Simulation summary

LDA run on CaScCu2Si2 (P-3m1), at the lattice parameters of CaScCu2Ga2 finished: DOS within ~0.2 eV of EF = 0.340 states/eV per atom
rVV10 run on Zn2Si (Immm) (remark: doubtful: it relaxed to a cell whose proportions differ from the given one's by over 8%) finished: DOS within ~0.2 eV of EF = 0.313 states/eV per atom, average vF = 13.12 10⁵ m/s
SCAN run on ZrNi2Sn (P63/mmc), on the lattice of ZrNi2Al finished: DOS within ~0.2 eV of EF = 0.675 states/eV per atom
rMS-RPBEl run on TiIr2In (P4/mmm), on the lattice of ScIr2In finished: DOS within ~0.2 eV of EF = 0.508 states/eV per atom, average vF = 3.948 10⁵ m/s